Calculated properties

elpasolite LuNaCs2F6 by r2SCAN => mean Bader basin volume (Cs) 32.2 Å³, mean Bader basin volume (Na) 8.4 Å³, mean Bader basin volume (Lu) 11.6 Å³, mean Bader basin volume (F) 16.0 Å³
cubic PuSrRb2O6 [Fm-3m, #225] by r2SCAN => mean Bader basin volume (Rb) 24.5 Å³, mean Bader basin volume (Sr) 16.8 Å³, mean Bader basin volume (Pu) 12.3 Å³, mean Bader basin volume (O) 16.0 Å³
monoclinic Bi2Sr [P21/m, #11] by r2SCAN+rVV10 => mean Bader basin volume (Sr) 20.8 Å³, mean Bader basin volume (Bi) 40.3 Å³
monoclinic Fe3MnP2 [Pm, #6] by r2SCAN => mean Bader basin volume (Mn) 9.7 Å³, mean Bader basin volume (Fe) 10.0 Å³, mean Bader basin volume (P) 14.2 Å³
triclinic ScNH3Br3 [P-1, #2] by r2SCAN+rVV10 => mean Bader basin volume (Sc) 10.1 Å³, mean Bader basin volume (N) 16.9 Å³, mean Bader basin volume (H) 3.9 Å³, mean Bader basin volume (Br) 38.0 Å³
monoclinic Ce2RbSbS8 [Cm, #8] by r2SCAN+rVV10 => mean Bader basin volume (Rb) 25.3 Å³, mean Bader basin volume (Ce) 17.9 Å³, mean Bader basin volume (Sb) 25.8 Å³, mean Bader basin volume (S) 27.9 Å³
monoclinic Fe2TeO3Cl2 [P21/m, #11] by r2SCAN+U+rVV10 => mean Bader basin volume (Fe) 10.1 Å³, mean Bader basin volume (O) 13.3 Å³, mean Bader basin volume (Te) 19.7 Å³, mean Bader basin volume (Cl) 27.7 Å³
tetragonal Pd2MgTe [P4/mmm, #123] by r2SCAN => mean Bader basin volume (Mg) 5.8 Å³, mean Bader basin volume (Pd) 20.3 Å³, mean Bader basin volume (Te) 24.1 Å³